Simulation summary

1. Ag$_3$Cr$_3$S$_8$Ti (Cm): r²SCAN average Ag Bader charge 0.46 e, average Cr Bader charge 1.41 e, average Ti Bader charge 1.85 e, average S Bader charge -0.93 e
2. Ru$_2$TiV (Fm$\bar{3}$m): r²SCAN average Ti Bader charge 1.45 e, average V Bader charge 1.08 e, average Ru Bader charge -1.26 e